Calculated properties

Formula & Space group & Method & Hole mass (harmonic mean over directions) [m_e] & Shear modulus (Hill average) [GPa] & Young's modulus (Hill average) [GPa] & Elastic constant C11 [GPa] & Elastic constant C12 [GPa] \\
\hline
P4 Si1 Tl2 Zn1 & I-42m & rev-vdW-DF2 & 0.072 & 33.40 & 85.38 & 94.27 & 47.91 \\